Simulation summary

Ga2Se2S (Imm2) / the Wannier-Mott model (on r²SCAN's masses and permittivity) / Wannier-Mott exciton binding energy: 0.0418 eV / Wannier exciton Bohr radius a$_X$: 25.8 Å
HfCu$_2$Na$_2$S$_4$ (C2/m) / the Wannier-Mott model (on r²SCAN's masses and permittivity) / Wannier-Mott exciton binding energy: 0.076 eV / Wannier exciton Bohr radius a$_X$: 13.7 Å
BeHgSe$_2$ (I$\bar{4}$2d) / the Wannier-Mott model (on r²SCAN's masses and permittivity) / Wannier-Mott exciton binding energy: 0.0222 eV / Wannier exciton Bohr radius a$_X$: 41.3 Å
α-bismuth oxide (P2$_1$/c) / the Wannier-Mott model (on r²SCAN's masses and permittivity) / Wannier-Mott exciton binding energy: 0.162 eV / Wannier exciton Bohr radius a$_X$: 7.3 Å